Computed values

DFT (r2SCAN) predicts that a B$_{\mathrm{Ga}}$ center (site 4 of 6) in Ga$_{6}$N$_{3}$P$_{2}$As (#6) (1 in 12) has a density of states within about 0.4 eV of the Fermi level of 0.029 states/eV per atom.
DFT (PBEsol) predicts that the (100) surface of Ni2AgSn (Ama2) (8.8 Å film) has a work function of 4.73 eV.
PBEsol+DMFT predicts that a Nb$_{\mathrm{Zn}}$ center in chalcopyrite zinc silicon arsenide (25% Nb) has a largest lasting moment of a d shell in the paramagnet of 0.887 μB and a largest instantaneous moment of a d shell of 1.897 μB.
DFT (r2SCAN) predicts that a neutral V$_{\mathrm{Ga}}$ center (site 2 of 3) in InGa$_{5}$Sb$_{6}$ (#146) (24-atom cell) has a mean outward shift of the defect site's first shell of neighbours of -0.312 Å and a largest shift of a host atom of 0.353 Å.
Stillinger-Weber (force field) gives Hg$_{6}$Zn$_{3}$Cd$_{3}$Se$_{4}$Te$_{8}$ (#5) a transverse speed of sound in a polycrystal of 1.638 km/s and an elastic Debye temperature of 175.4 K.
DFT (PBEsol) predicts that a Pb$_{\mathrm{In}}$ center in a sheet of InGaSeTe (1 in 9) (remark: doubtful) has a work function of 4.35 eV.
DFT (r2SCAN) predicts that a neutral C$_{\mathrm{i}}$ center in HfZrCSb (#186) (32-atom cell) has a largest shift of a host atom of 0.639 Å.
DFT-LDA gives BiSbIn2O6 (R3) (remark: doubtful: it includes the strain energy of another functional's geometry) an energy of mixing from BiInO3 and SbInO3 in the R3c structure of 6.859 meV/atom.
DFT (r2SCAN) gives a Te$_{\mathrm{I}}$ center (4-fold site) in RbMnI$_{3}$ (#2) (1 in 18) a lattice constant a of 7.587 Å, a lattice constant b of 7.779 Å, a lattice constant c of 8.614 Å, a mean distance from the doped site to its nearest neighbour of 2.569 Å and a change in volume per atom of -0.841 %.
DFT (r2SCAN) gives a Sb$_{\mathrm{Hg}}$ center (site 1 of 4) in CdHg$_{4}$Zn$_{3}$Te$_{8}$ (#8) (1 in 12) a calculated gap between filled and empty levels of 0.000 eV.
DFT (PBEsol) gives Ca$_{2}$HfO$_{4}$ (100) (#55) (11.4 Å film) an ionization potential of 5.70 eV.
DFT (r2SCAN) gives the (100) surface of MoAs2 (Cmc21) (9.7 Å film) a mean distance to the nearest neighbour of 2.458 Å, a distance between the film's outermost nuclei of 8.505 Å and a shortest distance between two atoms of 2.380 Å.